Computed values

[RPBE] interstitial H at the Σ5(210)[001] STGB in CsCl-type RuAl, with 0.84 solute atoms per square nanometre (remark: not checked against measurements): segregation energy from the same sort of site in bulk RuAl (negative if bound) at the most stable site = -0.40 eV